* the transition state of the gas-phase protolysis NbBr5 + (CH3)3CNH2 → Nb((CH3)3CNH)Br4 + HBr, singlet path: ωB97X-D3(BJ) Nb···Br separation in the bond undergoing cleavage 3.01 angstrom, Mayer bond index of the breaking Nb···Br bond 0.48, H···N separation in the bond undergoing cleavage 1.62 angstrom, Mayer bond index of the breaking H···N bond 0.12, forming Nb–N bond length 2.03 angstrom, MBO of the forming Nb–N bond 0.91